According to DFT (r2SCAN), ScAlCO (space group P63mc) has a lattice parameter a of 3.248 angstrom, a lattice constant c of 10.19 angstrom, a crystal density of 3.565 g/cm³, a mean nearest-neighbour (NN) spacing of 1.949 angstrom, a shortest C–neighbor distance in the first coordination shell of 2.038 angstrom and a longest C–X distance (X = first-shell neighbor) of 2.038 angstrom. According to hybrid DFT (HSE06), Ca3Al2GaSi2TaO14 (space group C2) has a volume per atom of 12 Å3/atom.